Computed values

r²SCAN gives Mg2CdZnO4 [Pmn21] a V/N of 12.8 Å³ per atom.

Meep, on r²SCAN gives Pr₃BiTe₂ [Cmmm] a WGP extinction ratio at 365 nm of 18.9 dB and an optical transmission through the wire-grid polarizer (WGP) at 365 nm of 69 %.

r²SCAN predicts that Sr₃Be₂O₅ [P2₁/c] has a formation energy of -2.99 eV atom⁻¹.

r²SCAN+rVV10 gives BaAuSn [Imm2] an incompressibility of 51 GPa.

HSE gives CeTh₃O₈ [R-3m] a formation energy of -3.88 eV atom⁻¹.

HSEsol predicts that Rb₂Te₅ [C2/m] has a V/N of 38.3 Å³ per atom.

r²SCAN predicts that ZrIn [P4/mmm] has an incompressibility of 101 GPa.

HSE06+D3 gives HfSnS₃ [Pnma] a magnetization M of 0.00 μB per atom.

r²SCAN predicts that LuTaN2 [P63/mmc] has an incompressibility of 276 GPa.

r²SCAN+rVV10 gives the Au₂S₃(110) surface [C2] (remark: perhaps lowered by a distortion) a surface energy σ of 0.17 J/m2.

r²SCAN0, of the electrons alone, at long wavelengths gives Zn₂AuF₅ [C2/c] a birefringence of 0.019 and a refractive index of 1.595.

r²SCAN predicts that RuP₄ [P2₁/c] has a formation energy of -0.52 eV atom⁻¹.